gaseous Hf(OiPr)4⁻, doublet, anion of: tetraisopropoxohafnium by ωB97X-D3(BJ) (remark: the ion is at best metastable) => shortest Hf-O distance (center to ligand) 2.013 Å, longest Hf-O distance (center to ligand) 2.037 Å, smallest O-Hf-O angle 88 degrees, largest O-Hf-O angle 177 degrees
gaseous Hf(OMe)4⁻, doublet, anion of: tetramethoxohafnium by ωB97X-D3(BJ) (remark: the ion is at best metastable) => shortest Hf-O distance (center to ligand) 2.012 Å, longest Hf-O distance (center to ligand) 2.032 Å, smallest O-Hf-O angle 90 degrees, largest O-Hf-O angle 169 degrees